[r²SCAN+rVV10] amorphous Si3N4 with surface densities of 4.3 NH2 and 4.3 NH per nm², reaction [C5H7O2]* + Hf(OiPr)4 → OiPr* + [C5H7O2]Hf(OiPr)3 (Hf(OiPr)4 = tetraisopropoxohafnium) at a full inhibitor layer of acetylacetone (enol) (bound by Hacac + NH2* → C5H7O2* + NH3; 3.4 per nm²), less one molecule per cell,, simulation cell cross-section 1.16 nm² (remark: not checked against measurements; crowded by its periodic images; its edge-sharing tetrahedra may be unusually reactive; one patch of a glass that a learned potential made; the slab has a lower form): reaction barrier from the adsorbed state = 2.99 eV
[scalar-relativistic r²SCAN] isolated system of one neutral argon atom and one neutral technetium atom, classical trajectories on the repulsive branch of the lowest potential curve found, Tc impinging on stationary Ar, laboratory impact energy (remark: not checked against measurements): stopping cross section due to elastic nuclear collisions at 345 eV = 563 eV Å², stopping cross section due to elastic nuclear collisions at 1035 eV = 1030 eV Å², stopping cross section due to elastic nuclear collisions at 3451 eV = 1800 eV Å², stopping cross section due to elastic nuclear collisions at 10353 eV = 2610 eV Å²